First-principles data

When Pd₂Pt₅Bi (space group No. 55) is calculated with r2SCAN, the width of hyperbolic range is 0.00 eV and the mean interband ε2 from 800 to 2500 nm is 68. We ran r2SCAN on TiCuAuAl (space group No. 216) and found that its electrons per atom (filled shells, Ti 3d) is 3.0, its band centre from the Fermi level (filled shells, Ti 3d) is -2.45 eV, its electrons per atom (filled shells, Cu 3d) is 9.7, its band centre from the Fermi level (filled shells, Cu 3d) is -3.72 eV, its electrons per atom (filled shells, Au 5d) is 9.5 and its band centre from the Fermi level (filled shells, Au 5d) is -6.28 eV. We ran r2SCAN on Sc₄PtCu₂Zn (space group No. 166) and found that its volume is 17.5 Å³ per atom. When CaIr₂Zn₂B (space group No. 123) is calculated with r2SCAN, the mean Bader basin volume (Ca) is 13.6 Å³, the mean Bader basin volume (Ir) is 20.4 Å³, the mean Bader basin volume (Zn) is 16.3 Å³ and the mean Bader basin volume (B) is 8.2 Å³.